Compound	Space group	Case	Functional	Remark	Result	measured
CaCd2P2	P-3m1	under biaxial strain of -1% in the (0001) plane	DFT (PBEsol)	-	lowest zone-center optical phonon frequency (negative if imaginary) 78.91 1/cm	-
Ta2Co	I4/mcm	+2% equibiaxial strain in (110), other strain components zero	DFT (PBEsol)	-	strain energy 18.86 meV atom⁻¹; average in-plane stress (tensile positive) 9.624 GPa	-
Ta4Pt5Pd	P4/mmm	+3% [100] uniaxial strain	PET-OMAD-S (machine-learned potential)	-	strain energy 10.73 meV atom⁻¹; σ_uniaxial (tensile > 0) 6.605 GPa	-
Mg2PbHg4Se7	R3m	-	SG4	-	mean atomic volume 29.3 A^3/atom	-
LiTiIrSi	F-43m	-	r2SCAN meta-GGA	-	electron effective mass 0.69 m0	-
C10H2F2O2S2	C2/c	-	rVV10	-	formation energy from the elements -0.32 eV/atom	-
carbon dioxide	R-3m	-	DD-PBE0	doubtful: the result may have an error that comes from the set-up or the analysis	absorption edge at α = 10 μm⁻¹ 13.06 eV; optical reflectance for 589 nm light 2.954 %; index of refraction n for 589 nm light 1.415; index of refraction n for 193 nm light 1.472	CO2 (cubic): refractive index = 1.4 (at 589 nm, solid CO2)
Cs2SnCl3Br	I4mm	-	evGW0@r2SCAN	-	calculated minimum direct band gap 3.022 eV	-
HgInAsSe	R3m	strained +1.12% in shear between [1-100] and [11-20]	DFT (PBEsol)	-	optical reflectance for 589 nm light 39.32 %; index of refraction n for 589 nm light 3.396; absorption index k at 589 nm 1.749; index of refraction n for 193 nm light 1.488; absorption index k at 193 nm 2.079	-
Nb8Fe	Fmmm	P = 2 GPa	DFT (PBEsol)	-	calculated band gap Eg 0.00 eV	-
MgMo5Se8	F-43m	-	r2SCAN+SOC	-	mean atomic volume 21.6 A^3/atom	-
C46H44N6O2	P-1	-	rVV10	doubtful	hole effective mass mh* harmonically averaged over directions 2.233 m0	-
C3IN	P21/m	constrained to the C3BrN lattice	rev-vdW-DF2	doubtful	hole effective mass mh* harmonically averaged over directions 1.446 m0	-
Hf3ZrO2	C2/m	-	SevenNet-0 (machine-learned potential)	-	formation energy from the elements -1.71 eV/atom	-
Pd7In	I4/mmm	uniaxial strain ∥ [001]: -4.5%, transverse dimensions constant	MACE-MPA-0 (machine-learned potential)	-	strain energy 18.44 meV atom⁻¹; σ_uniaxial (tensile > 0) -8.607 GPa	-
CaLaIrAu	Amm2	constrained to the CaLaIrNi lattice	DFT (PBEsol)	-	mean nearest-neighbor separation 2.823 Å; mean distance between the gold site and the 2 closest atoms 2.744 Å	-